Calculated properties

crystal  symmetry  theory  elastic constant C33 [GPa]  elastic constant C44 [GPa]  elastic constant C66 [GPa]
PrAlO3  R-3c  AM05  386  124  107
rock-salt CaSe  -  optB88-vdW  118  28.0  28.0